Computed values

ωB97X-D3(BJ) predicts that gaseous SiFCl⁻ (doublet, anion of: chlorofluorosilylene) has a harm. freq. (mode 1/3, ascending) of 219 1/cm, a harm. freq. (mode 2/3, ascending) of 377 1/cm and a harm. freq. (mode 3/3, ascending) of 700 1/cm.
r2SCAN meta-GGA gives an O vacancy near the interface of amorphous Al2O3 on amorphous InGaZnO4 (3.9 Å into the amorphous InGaZnO4 from interface 2, at a site bonded to 3 Ga + 1 Zn, Fermi level at the VBM of amorphous InGaZnO4, against O2 molecules) (remark: one site in one model; an unsure charge correction; not checked against measurements) a formation energy of the +1 charge state of 2.42 eV.
LAK on r2SCAN geometries gives an O atom (bonded to 2 In and 2 Zn; 3.19 Å from the defect) at an O vacancy holding two H (charge 0; as two H on metals; the missing O was bonded to 3 In; nearest metals In at 2.0 Å, In at 2.3 Å, In at 2.8 Å, Zn at 3.5 Å and Zn at 3.6 Å) in non-crystalline In-Zn oxide of metal composition In:Zn = 1:5 (remark: such values missed their lab check; a learned potential made the glass) a ¹⁷O C_Q of 1.59 MHz.
rev-vdW-DF2 gives the surface reaction SiCl* + H* → HCl* + Si* on the Ir(111) surface a Si-Cl separation at the saddle point for the dissociating bond of 2.69 Å, a Cl-H separation at the saddle point for the nascent bond of 1.48 Å, an imaginary frequency of the transition state (magnitude, rigid slab) of 327 1/cm, a transition-state net Bader charge of the adsorbate of 0.98 e and a ΔZPE‡ (forward) of -0.11 eV.
HSE06 hybrid DFT predicts that La on Zr's site in monoclinic ZrO2 (space group P21/c) (charge +1, spin 1, about C1 symmetry, nucleus: La with 7 O at 2.32 to 2.42 Å, part of the defect, 2.35 Å from the atom with the most spin) (remark: a lower, rearranged state exists) has a net unpaired spin inside the atomic Voronoi polyhedron of 0.036 electrons, a spin-up minus spin-down s occupation in the atom's PAW sphere of 0.005 electrons, a net p-electron spin within the atom's projector augmented-wave sphere of 0.024 electrons, a d contribution to the site's PAW-sphere spin magnetisation of 0.003 electrons and a f-orbital spin population in the atom's PAW sphere of 0.005 electrons.
r2SCAN+rVV10 predicts that P21/c HfO2 with 3.12% of the cations replaced by Be, charge-balanced by O vacancies at 1.56% site concentration (film constrained in plane to the (001) net of the polar phase, biaxially strained by +2%, own lowest-energy orientation, alloy modeled by one Hf31BeO63 SQS) (remark: not checked against measurements) has a mean static relative permittivity at constant strain of 17.0, a static permittivity normal to the film at fixed strain, with its long axis in the film's plane and its twofold axis in the film's plane of 19.0, an average high-frequency dielectric constant ε∞ of 4.49, a lowest principal static κ at fixed strain of 14.4, an ε2^S (static, ε1^S ≤ ε2^S ≤ ε3^S, principal values) of 17.6 and a largest eigenvalue of the static dielectric tensor at fixed strain of 19.0.
transition-state theory on ωB97M-V//r2SCAN+rVV10 gives the reaction O-H* + Hf(NMe2)4 → O-Hf(NMe2)3* + HNMe2 (Hf(NMe2)4 = tetrakis(dimethylamido)hafnium) at a full inhibitor layer of benzenethiol (bound by PhSH + OH* → C6H5S* + H2O; 4.2 per nm²) on amorphous HfO2 with 6.7 OH per nm² (1.19 nm² cell, gas at 10 Pa) (remark: not checked against measurements; from a constrained structure, not a true saddle; one patch of a glass that a learned potential made; with estimated vibrations) a log10[k(250 °C)/s⁻¹] for the adsorbed precursor state reacting of -17.5.
r2SCAN + dilute-defect thermodynamics predicts that Al3Li (space group Pm-3m, no. 221) (0.2 at.% Li-rich) (remark: this method missed its lab check on diffusion in compounds; a lower path may exist) has an Ea,eff(V_Li, 300 °C), formation plus migration of 2.05 eV.